Computed values

* wurtzite-type AlN with boron substituted on 8.33% of the cation sites, (0001) film, biaxial strain ε = -3%, one Al44B4N48 quasirandom cell, lowest-lying unconstrained +P to −P path found, 48 f.u.: r²SCAN+rVV10 (remark: not checked against measurements) energy barrier for polarization reversal 94.7 meV per formula unit
* Y,Mo-codoped polar orthorhombic ZrO2 (Pca2₁) with 12.5% Y and 6.25% Mo on the cation sites, stress-free boundary conditions, one quasirandom Zr26Y4Mo2O64 simulation cell, whole-cell polarization switching that swaps polar and spacer layers: r²SCAN+rVV10 (remark: not checked against measurements) energy barrier for polarization reversal 17.1 meV per formula unit, end-point energy difference of the switching path (final minus initial) at fixed dopant arrangement 5.2 meV per formula unit, half the switched polarization along c 46.7 μC/cm2
* La-doped polar orthorhombic Hf0.5Zr0.5O2 (Pca2₁) with La on 6.25% of cation sites and charge-compensating vacancies on 1.56% of O sites, uniform cation-plane-crossing switching path through Pbcm (oxygen crosses), (111) film, ε_biax = +1%, one quasirandom Hf15Zr15La2O63 cell: HSE06 on r²SCAN+rVV10 geometries (remark: not checked against measurements) energy barrier for polarization reversal 167.5 meV per formula unit
* polar o-Hf0.5Zr0.5O2 co-doped with cation-site Nb (6.25%) and anion-site N (3.12%), zero stress, single Hf15Zr15Nb2O62N2 SQS, homogeneous polarization switching via the tetragonal phase: HSE06 on r²SCAN+rVV10 geometries (remark: not checked against measurements) energy barrier for polarization reversal 49.4 meV per formula unit
* polar orthorhombic (Pca21) Hf0.5Zr0.5O2 with Y on 6.25% of the cation sites and compensating vacancies on 1.56% of the O sites, (111) film at +3% biaxial strain, one quasi-random Hf15Zr15Y2O63 cell, uniform polarization reversal through the tetragonal structure: r²SCAN (remark: not checked against measurements; the tetragonal structure is distorted) energy barrier for polarization reversal 11.9 meV per formula unit, end-point energy difference of the switching path (final minus initial) at fixed dopant arrangement 7.3 meV per formula unit, half the switched polarization along c 33.9 μC/cm2
* polar o-phase of HfO2 (Pca2_1) with Sn substituting 3.12% of the cations and 1.56% of the O sites left vacant without charge compensation, stress-free, single Hf31SnO63 special quasirandom structure, collective polarization reversal through the Pbcm intermediate with oxygen crossing the cation planes: HSE06 on r²SCAN+rVV10 geometries (remark: not checked against measurements) energy barrier for polarization reversal 187.3 meV per formula unit
* wurtzite-type GaN with indium substituted on 8.33% of the cation sites, stress-free, single Ga44In4N48 special quasirandom structure, collective polarization reversal through the hexagonal-BN-like intermediate: HSE06 on r²SCAN+rVV10 geometries (remark: not checked against measurements) energy barrier for polarization reversal 474.3 meV per formula unit
* polar orthorhombic (Pca21) HfO2 with W on 6.25% of the cation sites and compensating vacancies on 3.12% of the cation sites, stress-free, one quasi-random Hf29W2O64 cell, uniform polarization reversal through the tetragonal structure: r²SCAN+rVV10 (remark: not checked against measurements; the tetragonal structure is distorted) energy barrier for polarization reversal 66.0 meV per formula unit, end-point energy difference of the switching path (final minus initial) at fixed dopant arrangement 3.4 meV per formula unit, half the switched polarization along c 54.1 μC/cm2
* Al-doped polar orthorhombic HfO2 (Pca2₁) with Al on 18.8% of cation sites and charge-compensating vacancies on 4.69% of O sites, zero stress, single Hf26Al6O61 SQS, lowest-energy unconstrained switching path found, 32 f.u. reversed: DFT-LDA (remark: not checked against measurements; the polar phase is strongly distorted) energy barrier for polarization reversal 11.0 meV per formula unit
* La,Mo-codoped polar orthorhombic HfO2 (Pca2₁) with 6.25% La and 3.12% Mo on the cation sites, zero stress, single Hf29La2MoO64 SQS, lowest-energy unconstrained switching path found, 32 f.u. reversed: r²SCAN (remark: not checked against measurements) energy barrier for polarization reversal 32.6 meV per formula unit
* polar orthorhombic (Pca21) HfO2 with Y on 6.25% of the cation sites and Ta on 6.25% of the cation sites, stress-free, one quasi-random Hf28Y2Ta2O64 cell, uniform polarization reversal with oxygen crossing the cation planes, through Pbcm: r²SCAN+rVV10 (remark: not checked against measurements) energy barrier for polarization reversal 160.4 meV per formula unit, end-point energy difference of the switching path (final minus initial) at fixed dopant arrangement 0.3 meV per formula unit, half the switched polarization along c 67.9 μC/cm2
* wurtzite Al0.75Sc0.25N with B on 8.33% of the cation sites, (0001) film at +1% biaxial strain, one quasi-random Al32Sc12B4N48 cell, uniform polarization reversal through the layered hexagonal structure: HSE06 on r²SCAN+rVV10 geometries (remark: not checked against measurements) energy barrier for polarization reversal 173.0 meV per formula unit